- Mg2Ga2(CN2)5 (space group #2): r²SCANh mean atomic volume 11.0 Å³ per atom
- FePtSb5As (space group #12): r2SCAN G-modulus 65 GPa, elastic modulus 159 GPa
- SnNb6Se8 (space group #147): r2SCAN crystallographic density Dx 7.07 g/cm3, ΔE vs. competing phases 60 meV per atom, energy of cohesion 5.04 eV per atom, N(EF) 0.16 per eV per atom
- Ca2Sn (space group Pnma), temperature: 600, bands: hse06, carriers: electrons, doping: 19: AMSET without the carriers' screening of phonons (r²SCAN's bands fitted to HSE06's, with spin-orbit coupling) AMSET-calculated electron mobility μe at 600 K 52 cm²/(V s), μe (AMSET, 600 K, second-best axis) 45 cm²/(V s), Fröhlich scattering fraction for electrons in the impurity-free crystal at 600 K 93 %, polar optical phonon scattering rate of electrons in the pure crystal at 600 K 85.5 per ps, μn from AMSET at 600 K and 10¹⁹ electrons/cm³ 48 cm²/(V s), electrical conductivity σ calculated with AMSET for 10¹⁹ cm⁻³ electron doping at 600 K 77 S/cm
- LiCuO2 (space group R-3m): HSE06 mean atomic volume 8.5 Å³ per atom
- InAl2BiSb2 (space group #115): r²SCAN+rVV10 crystallographic density Dx 5.41 g/cm3, ΔE vs. competing phases 40 meV per atom, energy of cohesion 3.18 eV per atom
- ScTiH3 (space group #129): LDA G-modulus 72 GPa, elastic modulus 181 GPa
- (110)-oriented MgCo2O4 surface (space group #91): r2SCAN ionization potential 5.02 eV